Calculated properties

an undercoordinated Si atom with three O neighbours near the interface of 4H-SiC/SiO$_{2}$ on the polar faces of the 4H-SiC (4.6 Å into the amorphous SiO2 from interface 1, the Si face, (0001), of 4H-SiC against SiO2, total charge 0, reaction: Si-Cl + H2O → Si-OH + HCl) was studied in RPBE (remark: one path at one site in one model; an end point may not be fully relaxed; a higher saddle may be missing; not checked against measurements), where its E$_{a}$,fwd equals 1.10 eV. Within harmonic transition-state theory on optB88-vdW//rev-vdW-DF2, the reaction Al(CH3)2Cl* → Al(CH3)Cl* + CH3* on Al-terminated θ-CuAl2(001) precovered with 21.9 Cu per nm² (1.46 nm² cell) (remark: the same calculation in rev-vdW-DF2 missed its lab check on clean surfaces' barriers; the layer has a lower arrangement that the search missed; the barrier may be too high, as the path starts above the reactants' lowest state; the surface itself rearranges; counts from the reactant's rearranged layer; the top may be too high, as its layer is in a higher form than the reactant's; the layer is metastable; may be too fast, as any rise to the separated fragments isn't counted) is found to have a log₁₀ of the surface reaction probability per collision from the gas phase at 300 °C of 0.0. Al/Co-terminated CoAl(110) with adsorbed CH$_{3}$C(N)NH$_{2}$ was studied in rev-vdW-DF2 (remark: this method missed its lab check), where its formation energy relative to CH$_{4}$(g), NH$_{3}$(g) and H$_{2}$(g) equals 0.88 eV. Within ωB97M-V//PBE0-D3(BJ), the gas-phase reaction Ga(OtBu)3 + H2S → Ga(OtBu)2(SH) + tBuOH (remark: not checked against measurements) is found to have a 298 K reaction enthalpy of -24.3 kJ/mol, a reaction Gibbs free energy at 298 K and 1 bar of -37 kJ/mol, a reaction Gibbs free energy at 500 K and 1 bar of -48 kJ/mol and a reaction Gibbs free energy at 700 K and 1 bar of -59 kJ/mol.